Simulation summary

Compound, System, Theory, Remark, log₁₀ of the barrier-crossing rate (s⁻¹ per free site) from the gas phase at 25 °C and 1 Torr, log₁₀ of the barrier-crossing rate (s⁻¹ per free site) from the gas phase at 250 °C and 1 Torr, log₁₀ of the barrier-crossing rate (s⁻¹ per free site) from the gas phase at 600 °C and 1 Torr, Decadic logarithm of the barrier-crossing rate constant in s⁻¹ from the adsorbed state at 25 °C, Decadic logarithm of the barrier-crossing rate constant in s⁻¹ from the adsorbed state at 250 °C
α-cristobalite SiO2(101) with 4.9 NH2 per nm², "etch step (*O)2SiF2 + HF(g) → (*O)SiF3 + *OH (HF breaking the Si-O back bond; once the site has reacted with 1 HF), 1.63 nm² cell", transition-state theory on RPBE//r²SCAN+rVV10, "r2SCAN+rVV10 missed its lab check on barriers; the surface is metastable, as it has a lower form", -19.6, -10.5, -5.5, -13.6, -2.6
H-terminated Si(110) (one H per surface Si atom), "etch step H2O2(g) → H2O (near the surface, with no covalent bond to it) + O (on the site's own Si and its neighbour Si), with the surface's Si-Si (the named bond) parted (the first reaction of H2O2 near the Si-Si chain bond of (*Si)(*SiH)2SiH), 1.25 nm² slab model", transition-state theory on HSE06-D3(BJ)//r²SCAN+rVV10, r2SCAN+rVV10 missed its lab check on barriers; another bond may react more easily, -15.0, -7.1, -2.7, -7.9, 0.6